Computed values

Task: estimate the r²SCAN + transition-state theory result for vacancy–hydrogen complex with two H in one V_O in low-density amorphous InGaZnO4 (5.24 g/cm³) (avg. over sites) (remark: a learned potential made the glass; not checked against measurements).
Answer: log10 of the lowest-barrier hop's rate per second (charge 0, from two H on metals to H2, at 100 °C) -3.9, log10 of the lowest-barrier hop's rate per second (charge 0, from two H on metals to H2, at 250 °C) 0.9 and log10 of the lowest-barrier hop's rate per second (charge 0, from two H on metals to H2, at 400 °C) 3.7